DFT results

F in-diffusion at the Al-terminated (110) surface of γ-TiAl, indices of the four-atom cell, the most weakly bound atom of an adsorbed layer of 4.4 F atoms/nm² (3 per cell), with the others left on the surface, from its most stable site up to 2.15 Å deep to that 2.15 to 5 Å deep
functional: BEEF-vdW on rescaled rev-vdW-DF2 geometries
remark: not checked against measurements; not the effective barrier, as the route passes a lower minimum that would trap the atom
energy of the saddle point relative to the starting site, without zero-point energy: 0.55 eV

nitrogen ingress at the Si/Ti-terminated (210) face of TiSi, axes b < c < a, the most weakly bound atom of an adsorbed layer of 10.3 N atoms/nm² (10 per cell), with the others left on the surface, from its most stable site on the surface to that up to 2.15 Å deep
functional: RPBE on rescaled rev-vdW-DF2 geometries
remark: not checked against measurements; the layer reconstructs the surface, and other reconstructions may be lower; metastable, as a structure with one of the layer's atoms under the surface lies lower; not the effective barrier, as the route passes a lower minimum that would trap the atom
energy of the saddle point relative to the starting site, without zero-point energy: 1.71 eV

surfaceward diffusion of S at RhSi(011) with the MnP structure (Si termination), b<a<c axes, S at 1.3 atoms per nm², from the minimum-energy site in the 0–2.15 Å depth range to the minimum-energy site at the surface
functional: rev-vdW-DF2
remark: not checked against measurements; metastable, as a structure with a displaced host atom lies over 1 eV lower; the saddle leads to a state with a displaced host atom; not the effective barrier, as the route passes a lower minimum that would trap the atom
energy of the saddle point relative to the starting site, without zero-point energy: 0.18 eV

oxygen ingress at the Al/Co-terminated (110) face of CoAl, 10.3 O/nm² adlayer (7/cell), weakest-bound atom, subsurface ≤ 2.15 Å deep → 2.15–4.3 Å deep, most stable site of each range, rest on the surface
functional: RPBE on rescaled rev-vdW-DF2 geometries
remark: not checked against measurements; metastable, as a structure with another adatom moved lies lower; not the effective barrier, as the route passes a lower minimum that would trap the atom
energy of the saddle point relative to the starting site, without zero-point energy: 1.30 eV

inward diffusion of O at the Mo/Si-terminated tetragonal MoSi2(110) surface, the most weakly bound atom of an adsorbed layer of 9.3 O atoms/nm² (5 per cell), with the others left on the surface, from its most stable site up to 2.15 Å deep to that 2.15 to 4.3 Å deep
functional: RPBE on rescaled rev-vdW-DF2 geometries
remark: not checked against measurements; metastable, as a structure with a displaced host atom lies lower; the saddle leads to a state with a displaced host atom; not the effective barrier, as the route passes a lower minimum that would trap the atom
energy of the saddle point relative to the starting site, without zero-point energy: 2.54 eV

phosphorus out-diffusion at the Si-terminated C49-TiSi2(021) surface, axes a < c < b, 1.2 P atoms/nm², from its most stable site up to 2.37 Å deep to that on the surface
functional: RPBE on rescaled rev-vdW-DF2 geometries
remark: not checked against measurements; the real surface would probably be partly covered by its own adatoms; a host atom moved far off its site; metastable, as a structure with a displaced host atom lies over 1 eV lower; the saddle leads to a state with a displaced host atom; not the effective barrier, as the route passes a lower minimum that would trap the atom
energy of the saddle point relative to the starting site, without zero-point energy: 0.02 eV

S ingress at the Si-terminated (021) face of ZrSi2, axes c < a < b, 1.6 S atoms/nm², from its most stable site up to 2.58 Å deep to that 2.58 to 5.16 Å deep
functional: rev-vdW-DF2
remark: not checked against measurements; metastable, as a structure with a displaced host atom lies over 1 eV lower; a lower route may have been missed; the saddle leads to a state with a displaced host atom; not the effective barrier, as the route passes a lower minimum that would trap the atom
energy of the saddle point relative to the starting site, without zero-point energy: 1.83 eV

migration of the O atom from a deeper site toward the Si-terminated (110) surface of Mo3Si, O overlayer of areal density 4.4 nm⁻² (3 atoms per cell), most weakly held atom rising from its optimal site 2.15 to 4.3 Å beneath the surface to its optimal site no more than 2.15 Å beneath it, remainder left adsorbed
functional: RPBE on rescaled rev-vdW-DF2 geometries
remark: not checked against measurements; not the effective barrier, as the route passes a lower minimum that would trap the atom
energy of the saddle point relative to the starting site, without zero-point energy: 0.47 eV